With TASK, we obtain for a near-interfacial C_i defect in the Al2O3-on-4H-SiC(0001) structure (d = 4.0 Å into a-Al2O3, interface 2 (4H-SiC C face, (000-1)), 1Al+2O bonded at charge +2, 5Al bonded at charge -4) (remark: one site in one model; one charge is only metastable; includes a wider rearrangement of the stack; not converged with the cell's size; the same calculation in HSE06 missed its lab check) a transition level above valence band of 4H-SiC (+1/0) of -0.37 eV.
Calculations on interstitial H near the interface of nitrided SiO2 on the polar faces of 4H-SiC (0.3 Å into the amorphous SiO2 from interface 2, the C face, (000-1), of 4H-SiC against nitrided SiO2, bonded to 1 N at charge +1, bonded to 1 C at charge -1) with HISS (remark: one site in one model; a metastable level in HSE06; includes a wider rearrangement of the stack; its rebonding leaves an atom further out short of a bond; the same calculation in HSE06 missed its lab check) yield a transition level above valence band of 4H-SiC (+1/0) of 1.82 eV and a transition level above valence band of 4H-SiC (0/-1) of 1.92 eV.